First-principles data

| Compound | Symmetry | Functional | Result |
|---|---|---|---|
| Ti2Zr3Sc | P-62m, no. 189 | r2SCAN | absorptive part of the interband relative permittivity at 3 eV 14; absorptive part of the interband relative permittivity at 5 eV 7.3 |
| Al5CrSc | P4/mmm, no. 123 | r2SCAN | ΔH_f -0.26 eV per atom |
| Co5VTi4 | P4/mmm, no. 123 | r2SCAN | worst-axis ρ_0λ 17.1 ×10⁻¹⁶ Ω m²; degree of spin polarization of the current 53 % |
| Ra2H2Po | I4/mmm, no. 139 | r²SCAN+rVV10 shifted to the HSE06 gap | static refractive index n(0) 2.35; electronic dielectric constant 5.51; refractive index at 589 nm 2.56; optical birefringence (λ → ∞) 0.000; birefringence at 589 nm 0.062; E_onset (direct absorption, α = 1/μm) 2.42 eV |
| Ga2Zn2YLa | P-3m1, no. 164 | r2SCAN | volume-specific absorption cross-section σ_abs/V of a small sphere in H₂O (400–700 nm) 18 μm²/μm³; volume-specific absorption cross-section σ_abs/V of a small sphere in H₂O (700–1350 nm) 6.0 μm²/μm³ |
| Cu2LaRbF8 | I422, no. 97 | r2SCAN | Cu–F nearest-neighbor distance 1.88 Å; La–F nearest-neighbor distance 2.43 Å; Rb–F nearest-neighbor distance 2.78 Å |
| Ag2YGe2 | I4/mmm, no. 139 | r2SCAN | volume-specific absorption cross-section σ_abs/V of a small sphere in H₂O (400–700 nm) 17 μm²/μm³; volume-specific absorption cross-section σ_abs/V of a small sphere in H₂O (700–1350 nm) 6.8 μm²/μm³ |
| Pa2PbO6 | P-3m1, no. 164 | r2SCAN | 5f orbital population per Pa atom (occupied states) 1.5; band center ε_5f − E_VBM of occupied Pa states -2.34 eV; 2p orbital population per O atom (occupied states) 4.6; band center ε_2p − E_VBM of occupied O states -2.70 eV |
| ZnPd9Sb2 | P4/mmm, no. 123 | r2SCAN | zz component of the Zn electric-field-gradient tensor in its principal axis system 0.94 ×10²¹ V/m²; asymmetry parameter η of the Zn EFG tensor 0.00; magnitude of C_Q(Zn) 2.78 MHz; highest ν_NQR(Zn) 0.835 MHz; zz component of the Sb electric-field-gradient tensor in its principal axis system 0.62 ×10²¹ V/m²; asymmetry parameter η of the Sb EFG tensor 0.00 |
| Ga5PdY | P4/mmm, no. 123 | r2SCAN | bulk modulus B_0 86 GPa |
| V2EuCaO8 | I-4m2, no. 119 | HSE06 | calculated bandgap E_g for a single spin orientation 5.03 eV |
| OsUCd2O8 | Cmmm, no. 65 | r2SCAN | 5d orbital population per Os atom (occupied states) 5.1; band center ε_5d − E_VBM of occupied Os states -5.27 eV; 2p orbital population per O atom (occupied states) 4.8; band center ε_2p − E_VBM of occupied O states -3.98 eV |
| ScYTeO6 | P-31c, no. 163 | HSE06 | calculated smallest direct gap 5.35 eV; calculated electronic band gap E_g with SOC included 5.36 eV; calculated minimum direct band gap with spin-orbit coupling 5.36 eV |
| PtMgGe | F-43m, no. 216 | r2SCAN | volume-specific absorption cross-section σ_abs/V of a small sphere in H₂O (400–700 nm) 41 μm²/μm³; volume-specific absorption cross-section σ_abs/V of a small sphere in H₂O (700–1350 nm) 2.4 μm²/μm³ |
| Pt5Co4 | I4/mmm, no. 139 | r2SCAN | avg. Bader charge (Co) 0.44 e; avg. Bader charge (Pt) -0.35 e |
| Bi5Ca3 | I-4m2, no. 119 | r²SCAN+rVV10 | plasma energy 3.22 eV; square root of the mean-square Fermi velocity 5.29 ×10⁵ m/s; ρ·λ 28.6 ×10⁻¹⁶ Ω m²; minimum plasma energy ħω_p 2.22 eV; ω_p,max 3.62 eV; ρ_0λ along the best axis 23.5 ×10⁻¹⁶ Ω m² |